DFT results

rev-vdW-DF2 gives HCO on C-precovered Rh(111) (4.0 C/nm²) (1.01 nm² surface supercell) a shortest adsorbate-to-substrate C–Rh bond distance of 2.11 Å, a shortest adsorbate-to-substrate O–Rh bond distance of 2.09 Å, an intra-adsorbate C–H bond length of 1.11 Å and an intra-adsorbate C–O bond length of 1.28 Å.